Calculated properties

DD-RSH-CAM predicts that a Re<sub>Ga</sub> center in GaAl<sub>3</sub>P<sub>4</sub> (P-43m) (alloy with an ordered atomic arrangement) has a zero-phonon line for electron capture in charge state +1 of 1.52 eV, a relaxation energy for electron capture in charge state +1 of 0.12 eV, a peak emission energy E<sub>em</sub> for electron capture at charge +1 (if radiative) of 1.40 eV and a free-to-bound emission linewidth at 300 K (electron capture in charge state +1) of 0.18 eV.

binary-encounter-Bethe (BEB) theory on Hartree-Fock orbitals with an ωB97M-V threshold gives gaseous Fe(CO)3(PF3) (name: tricarbonyl(trifluorophosphine)iron) (remark: not checked against measurements; its ionization threshold is unsure; a ground state's spin is unsure) a maximum total electron-impact ionization cross section of 15.3 Å² and an electron impact energy at maximum σ<sub>ion</sub> of 108 eV.

DFT-HSE06 gives a Na<sub>C</sub> center in diamond (C) (total magnetic moment 2 μB for q = +1 and 3 μB for q = 0, metastable configuration at q = +1) (remark: may be a broken-symmetry spin state; such values missed their lab check) a free-to-bound emission linewidth at 0 K (electron capture in charge state +1) of 0.16 eV and an emission linewidth at 0 K for hole capture by the 0 charge state of 0.17 eV.

HSE06//r²SCAN+rVV10 predicts that the reaction O(surface) + 1/2 S2(g) → S(surface) + 1/2 O2(g) on initially bare tetragonal SrTiO3(001), SrO-ended, after replacing 2.5 O per nm² by S (surface unit cell of 1.21 nm²) (remark: not checked against measurements) has an avg. reaction energy, zero to current coverage of 0.45 eV.